Simulation summary

1. 4H-SiC (P6$_{3}$mc, No. 186), chlorine-phosphorus pair (Cl$_\text{C}$–P$_\text{C}$), 4H polytype, charge 0, Cs symmetry, local vibrational mode: the 3rd highest of 3, in a phonon gap: HSE06 at r²SCAN's lattice (remark: its lab check passed, but had no case like this) harmonic wavenumber 651 cm-1
2. rhombohedral Bi$_{2}$Te$_{3}$ (R$\bar{3}$m, No. 166), magnesium substitutional on bismuth (Mg$_\text{Bi}$): HSE06 + a hydrogenic model with r²SCAN's band mass (remark: spin-orbit coupling matters here, and is left out; this method missed its lab check) transition level above valence band (0/-1) 0.00 eV, transition level below conduction band (0/-1) 0.86 eV
3. gaseous VI, name: vanadium monoiodide: binary-encounter-Bethe (BEB) theory on G0W0 levels//ωB97X-D3(BJ) (remark: not checked against measurements) electron-impact ionization rate coefficient (Maxwellian electrons, kT = 2 eV) 1.1e-15 m³/s, electron-impact ionization rate coefficient (Maxwellian electrons, kT = 3 eV) 6.3e-15 m³/s, electron-impact ionization rate coefficient (Maxwellian electrons, kT = 5 eV) 2.9e-14 m³/s, electron-impact ionization rate coefficient (Maxwellian electrons, kT = 10 eV) 1.1e-13 m³/s
4. SiHI$_{2}$ on Si-terminated C54 TiSi$_{2}$(111) with 5.9 preadsorbed I atoms per nm², A = 1.36 nm²: r²SCAN+rVV10//rev-vdW-DF2 (remark: the same calculation in rev-vdW-DF2 missed its lab check on clean surfaces; the surface itself rearranges; the layer rearranges into a higher form than its reference, and a lower one may exist; the layer has a lower arrangement that the search missed) formation energy (against HI(g), SiH4(g) and H2(g)) -1.54 eV, change in adsorption energy from the clean surface (positive if weaker) 0.91 eV